Computed values

Calculations on SrPd$_{9}$Pt$_{3}$ (space group C2/m) with r2SCAN yield a Drude plasma frequency of 3.39 eV, an rms Fermi velocity ⟨v_F²⟩^(1/2) of 2.48 ×10⁵ m/s, a λ × ρ$_{0}$ of 12.3 ×10⁻¹⁶ Ω m², a minimum plasma frequency of 2.86 eV, a maximum plasma energy ħω_p of 4.15 eV and a ρ$_{0λ}$ along the best axis of 8.66 ×10⁻¹⁶ Ω m². Calculations on Ca$_{2}$MgTaO$_{6}$ (space group P2$_{1}$/c) with r2SCAN yield a Drude plasma frequency of 0.62 eV, an rms Fermi velocity ⟨v_F²⟩^(1/2) of 0.61 ×10⁵ m/s, a λ × ρ$_{0}$ of 87.4 ×10⁻¹⁶ Ω m², a minimum plasma frequency of 0.54 eV, a maximum plasma energy ħω_p of 0.70 eV and a ρ$_{0λ}$ along the best axis of 70.9 ×10⁻¹⁶ Ω m². With r2SCAN, we obtain for La$_{3}$MnPt$_{8}$ (space group R3m) a Drude plasma frequency of 3.12 eV, an rms Fermi velocity ⟨v_F²⟩^(1/2) of 3.98 ×10⁵ m/s, a λ × ρ$_{0}$ of 21.3 ×10⁻¹⁶ Ω m², a minimum plasma frequency of 2.95 eV, a maximum plasma energy ħω_p of 3.20 eV and a ρ$_{0λ}$ along the best axis of 19.7 ×10⁻¹⁶ Ω m². With r2SCAN, we obtain for NiTi$_{3}$Te$_{6}$ (space group R$\bar{3}$) a Drude plasma frequency of 1.99 eV, an rms Fermi velocity ⟨v_F²⟩^(1/2) of 2.94 ×10⁵ m/s, a λ × ρ$_{0}$ of 41.2 ×10⁻¹⁶ Ω m², a minimum plasma frequency of 1.70 eV, a maximum plasma energy ħω_p of 2.12 eV and a ρ$_{0λ}$ along the best axis of 37.2 ×10⁻¹⁶ Ω m².